Al (Fm-3m), (111) cleavage through a layer of substitutional Ag on Al sites, silver sheet concentration 3.63/nm², equivalent to 1 in every 4 primitive planar cells, neutral supercell, split at an interlayer distance of 2.30 Å / DFT-r2SCAN / rigid separation energy in the large-separation limit 1.708 J m⁻²
Cu (Fm-3m), (111) cleavage through a layer of substitutional La on Cu sites, lanthanum sheet concentration 4.52/nm², equivalent to 1 in every 4 primitive planar cells, neutral supercell, split at an interlayer distance of 2.06 Å / DFT-r2SCAN (remark: the guests by themselves already part the crystal) / unrelaxed E_sep (opening δ = 0.25 Å) 0.061 J m⁻² / unrelaxed E_sep (opening δ = 0.45 Å) 0.172 J m⁻² / unrelaxed E_sep (opening δ = 0.65 Å) 0.311 J m⁻² / unrelaxed E_sep (opening δ = 0.79 Å) 0.413 J m⁻² / unrelaxed E_sep (opening δ = 0.9 Å) 0.494 J m⁻² / unrelaxed E_sep (opening δ = 1.4 Å) 0.832 J m⁻²